First-principles data

GeSn [P-6m2, hexagonal], ε_biax = +3% in the (11-20) plane, all other strains zero
functional: PET-OMat-S (machine-learned potential)
strain energy: 16.82 meV/atom
mean in-plane stress σ∥ (positive = tensile): 2.837 GPa

S4Se2Zr3 [P-1, triclinic], -0.5% isotropic strain within the (001) plane
functional: CHGNet 0.3.0+D3(BJ) (machine-learned potential)
strain energy: 0.281 meV/atom
mean in-plane stress σ∥ (positive = tensile): -0.412 GPa